First-principles data

trigonal Ti3TaIn2C2 (titanium tantalum indium carbide) (P3m1, #156)
functional: LDA (VWN)
density of states within about 0.2 eV of the Fermi level: 0.373 states/eV per atom

Co2Cu4AgAl (Pmm2)
functional: OFR2
net magnetic moment: 0.26 μB/atom

TiFeN (P4/nmm), spins parallel
functional: MS1
density of states within about 0.4 eV of the Fermi level: 0.487 states/eV per atom
spin polarisation near the Fermi level: -18.18 %
largest spin moment on one atom: 2.477 μB

rhombohedral RbSmO2 (rubidium samarium oxide) (R-3m, #166)
functional: PBEsol
formation energy: -2.52 eV/atom